We ran r2SCAN+rVV10 on BaMgGeS4 (space group Fdd2, no. 43) and found that its E(VB) − E(VB−1) is 0.00 eV.
We ran r2SCAN meta-GGA on barium lanthanum neptunium oxide (BaLaNpO6) (space group P-31c, no. 163) and found that its E(VB) − E(VB−1) is 0.10 eV.
When BaPbBe2F8 (space group C2/m) is calculated with r2SCAN meta-GGA, the E(VB) − E(VB−1) is 0.91 eV.
When alumina (Al2O3) (space group P21/c, no. 14) is calculated with r2SCAN meta-GGA, the E(VB) − E(VB−1) is 0.00 eV.